## RbCaCO3F in P-6m2
AFQMC results
cohesive energy: 5.349 eV/atom

## tetragonal Al₂InN₄Sc in P4̄m2
PET-OMat-S (machine-learned potential) results
lowest optical phonon at the zone centre (negative if imaginary): 119.4 cm⁻¹

## rhombohedral HfO₆Sc₂Zn in R3
MACE-MPA-0+D3(BJ) (machine-learned potential) results
bulk modulus: 159 GPa

## orthorhombic CuRuTa₄W₄ in Cmmm
MACE-MPA-0 (machine-learned potential) results
formation energy: -0.1 eV per atom